compound & symmetry & system & functional & remark & result \\
\hline
α-Al2O3 & R-3c & N on O's site next to interstitial H, charge 0, C1 symmetry, atom: the defect's N, with 1 H and 4 Al as neighbours & r²SCAN & - & largest principal self-force constant with all other atoms frozen 49.6 eV/Å²; self-force constant along the middle principal axis with the rest of the lattice frozen 30.3 eV/Å²; minimum principal value of the onsite force-constant tensor Φ_ii (all other atoms clamped) 20.2 eV/Å² \\
InGaZnO4 (amorphous) & - & Ga atom (bonded to 4 O; 3.37 Å from the defect) at an O vacancy holding two H (charge 0; as two H on metals; the missing O was bonded to 2 Ga and 1 Zn; nearest metals Ga at 1.7 Å, Ga at 1.9 Å, Zn at 2.0 Å, Zn at 3.8 Å and In at 3.9 Å) & r²SCAN & not checked against measurements; a learned potential made the glass; with the core hole its sign may differ & Ga 1s BE shift (initial state only) vs. mean Ga BE of the defect-free film -0.03 eV; initial-state Ga 1s core-level shift (CLS) from the same atom's binding energy in the pristine structure -0.01 eV \\
gaseous methoxo(methyl)bis(methylcyclopentadienyl)hafnium (Hf(MeCp)2Me(OMe)) & - & C atom (bonded to 3 C and Hf; one of 2 alike), isolated molecule & r2SCAN ΔSCF on r2SCAN+rVV10 geometries & its lab check passed, but lacked some of these elements & binding energy E_b of the carbon 1s level with respect to the vacuum level on a scale anchored to one measured peak 289.98 eV; C 1s CLS relative to C coordinated to 4 H in an isolated CH4 molecule -0.86 eV; C 1s binding-energy shift excluding final-state relaxation, relative to C coordinated to 4 H in gaseous CH4 0.90 eV; final-state effect on the C 1s core-electron binding energy shift from C bonded to 4 H in gaseous CH4 -1.76 eV \\
bare Mo(110) & - & bis(cyclopentadienyl)dihydridomolybdenum adsorbed on a full inhibitor layer of acetylacetone (enol) (bound by Hacac → C5H7O2* + ½ H2; 3.3 per nm²), 1.54 nm² cell, gas at 10 Pa & transition-state theory on optB88-vdW//r2SCAN+rVV10 & not checked against measurements; with estimated vibrations & log10 θ_mol,eq (fractional, non-reactive) at 250 °C -6.9 \\
hydroxylated monoclinic-phase HfO2 (-111), OH site density 2.3 per nm² terminal plus 2.3 per nm² bridging & - & reaction O-MoCl4* + H2O → O-MoCl3(OH)* + HCl (co-reactant's ligand exchange; following O-H* + MoCl5 → O-MoCl4* + HCl; the grafted Mo is bonded to two O of the surface), surface cell area 1.31 nm² & rev-vdW-DF2//r2SCAN+rVV10 & not checked against measurements & ΔE_ads before reaction (negative if bound) -1.27 eV; net reaction energy including product desorption, from separated reactants to separated products 0.41 eV; ΔE_rxn from the separated reactants to the separated products, at the most favourable site found -0.10 eV; product-complex energy relative to the separated reactants (products adsorbed, not yet desorbed) 0.14 eV; energy cost of desorbing the gaseous product from the surface 0.27 eV \\
zinc-blende SiGe & F-43m & H-O pair (H_i–O_i), an ordered alloy, charge +1, atom: Ge with 1 O at 1.94 Å and 3 Si at 2.36 to 2.39 Å, 1.9 Å from the defect & r2SCAN ΔSCF & such values missed their lab check; one k-point can split like atoms by about 0.3 eV; it made Ge-O's shifts about four times too small & Ge 2p core-level shift (CLS) referenced to the ideal bulk crystal 1.04 eV \\
amorphous In-Ga-Zn oxide (In:Ga:Zn = 5:1:6) & - & O atom (bonded to 4 In; 2.93 Å from the defect) at an O vacancy holding two H (charge 0; as two H on metals; the missing O was bonded to 3 In; nearest metals In at 2.0 Å, In at 2.4 Å, In at 2.5 Å, In at 2.6 Å and In at 3.1 Å) & r²SCAN & not checked against measurements; a learned potential made the glass; includes a lasting rearrangement of the glass; with the core hole its sign may differ & O 1s BE shift (initial state only) vs. mean O BE of the defect-free film 0.49 eV; initial-state O 1s core-level shift (CLS) from the same atom's binding energy in the pristine structure -0.17 eV \\
P_Mo point defect in suspended monolayer 2H-MoTe2 & - & - & r2SCAN+rVV10 & such values missed their lab check & trap level E_t − E_v (0/+1) 0.06 eV; trap depth E_c − E_t (0/+1) 1.12 eV; (+1/0) charge transition level relative to the vacuum level -5.02 eV; trap level E_t − E_v (-1/0) 0.71 eV; trap depth E_c − E_t (-1/0) 0.46 eV; (0/-1) charge transition level relative to the vacuum level -4.36 eV \\